With PBEsol, we obtain for S substituting for O (S(O)) in corundum (Al2O3) (q = +4, off-site relaxation to a geometry resembling S_i + neighboring vacancy) a distance from S to O (the nearest O among the neighbors of S and of its starting site) of 1.62 Å, a stretching force constant between S and O (the nearest O among the neighbors of S and of its starting site) of 20.6 eV/Å², a distance from S to O (the 2nd nearest O among the neighbors of S and of its starting site) of 1.63 Å, a stretching force constant between S and O (the 2nd nearest O among the neighbors of S and of its starting site) of 19.1 eV/Å², a distance from S to Al (the nearest Al among the neighbors of S and of its starting site) of 2.19 Å and a stretching force constant between S and Al (the nearest Al among the neighbors of S and of its starting site) of 12.2 eV/Å².